DFT results

Formula; Space group; System; Theory; Result
α-Al2O3; R-3c; Y on Al's site next to interstitial O, charge +1, spin 1/2, about C1 symmetry, nucleus: O with 1 O at 1.32 Å, 1 Al at 1.79 Å and 1 Y at 2.45 Å, part of the defect and with the most spin; DD-PBE0 on HSE06 geometries; "isotropic ¹⁷O hyperfine coupling a -46.1 MHz; axial ¹⁷O hyperfine coupling b (A∥ = a + 2b) -98.4 MHz; quadrupole coupling eQVzz/h of ¹⁷O 15.5 MHz; net spin on the atom (in its Voronoi cell) 0.533 electrons"
baddeleyite-type HfO2; -; Y-F pair (Y_Hf–F_O), charge +1, spin 1/2, on the O site with 3 Hf at a mean 2.08 Å, about C1 symmetry, nucleus: O with 3 Hf at 2.06 to 2.17 Å, 2.51 Å from the atom with the most spin; HSE06; "isotropic ¹⁷O hyperfine coupling a -29.4 MHz; axial ¹⁷O hyperfine coupling b (A∥ = a + 2b) -29.2 MHz; quadrupole coupling eQVzz/h of ¹⁷O -2.83 MHz; field-gradient asymmetry η 0.38; net spin on the atom (in its Voronoi cell) 0.176 electrons; net s spin on the atom (in its PAW sphere) 0.005 electrons"
monoclinic ZrO2; -; Cr at the Zr position, charge +1, spin 1/2, about C1 symmetry, nucleus: O with 1 Cr at 1.78 Å and 2 Zr at 2.16 to 2.21 Å, 1.78 Å from the atom with the most spin; HSE06; "isotropic ¹⁷O hyperfine coupling a 3.12 MHz; axial ¹⁷O hyperfine coupling b (A∥ = a + 2b) -11.9 MHz; quadrupole coupling eQVzz/h of ¹⁷O -3.99 MHz; field-gradient asymmetry η 0.40; net spin on the atom (in its Voronoi cell) 0.014 electrons; net p spin on the atom (in its PAW sphere) 0.003 electrons"